{"formula": "AgAu2Zn", "sg": "Immm", "xc": "r2SCAN", "Drude plasma frequency [eV]": 8.07, "rms Fermi velocity ⟨v_F²⟩^(1/2) [×10⁵ m/s]": 12.0, "product of resistivity and mean free path [×10⁻¹⁶ Ω m²]": 9.47, "min. plasma freq. [eV]": 7.76, "maximum plasma frequency [eV]": 8.51, "product of resistivity and electron mean free path along the most favourable axis [×10⁻¹⁶ Ω m²]": 8.79}